First-principles data

PtNa₂I₆ [#148], -1.5% uniaxial strain along [11-20] by HSE06+D3(BJ) (remark: without LO-TO splitting) => top optical phonon 191 cm-1